DFT results

At the HSE level, In4AlAs4Sb (space group R3m) shows an electron effective mass m* of 0.03 mₑ.

According to GGA-PBEsol, RbGaSbH (space group P3m1) has an electron effective mass m* of 0.06 mₑ.

At the GGA-PBEsol level, Zn6ZrO8 (space group Fm-3m) shows an electron effective mass m* of 0.21 mₑ.

According to GGA-PBEsol, K2NaSc3Se6 (space group Cm) (remark: doubtful) has an electron effective mass m* of 0.75 mₑ.

According to HSE, FrTlIBr (space group P2/m) has an electron effective mass m* of 0.43 mₑ.

According to r²SCAN, SnZrICl5 (space group P1) (remark: doubtful: this method may have relaxed the cell to another structure than the given one) has an electron effective mass m* of 1.38 mₑ.

At the HSEsol level, Ag2Ga2SeTe3 (space group C2) shows an electron effective mass m* of 0.10 mₑ.

According to rev-vdW-DF2, Li3BiSe3S (space group Cm) (remark: doubtful) has an electron effective mass m* of 0.52 mₑ.

According to EV93, HfTi2SnC4 (space group P3m1) (remark: doubtful) has an electron effective mass m* of 0.98 mₑ.

According to r²SCAN, BaCuBSe3 (space group C2/m) has an electron effective mass m* of 0.44 mₑ.

According to GGA-PBEsol, TiSi3C4 (space group Amm2) (remark: doubtful) has an electron effective mass m* of 0.54 mₑ.

At the r²SCAN level, Ga2AlB2P5 (space group R3m) shows an electron effective mass m* of 0.41 mₑ.